Simulation summary

compound & system & theory & remark & transition-state energy (relative to the separated reactants) [eV] & activation barrier (from the adsorbed state) [eV] & reaction energy (from the separated reactants to the adsorbed products) [eV] & reaction energy (from the separated reactants to the separated products) [eV] \\
\hline
amorphous SiO2 with 4.1 OH per 100 Å² of surface & reaction O-H* + Ru(EtCp)2 → O-Ru(EtCp)* + EtCpH (Ru(EtCp)2 = bis(ethylcyclopentadienyl)ruthenium) at a full inhibitor layer of tris(dimethylamino)(methyl)silane (bound by SiMe(NMe2)3 + H* → SiC5H15N2* + C2H7N; 1.4 per nm²), 1.45 nm² surface unit cell & r2SCAN+rVV10 & not checked against measurements; one patch of a glass that a learned potential made; the slab has a lower form & 1.55 & 2.45 & 0.58 & 2.27 \\